DFT results

1. NbCo2Ru (#123): SevenNet-0 (machine-learned potential) bulk modulus 224 GPa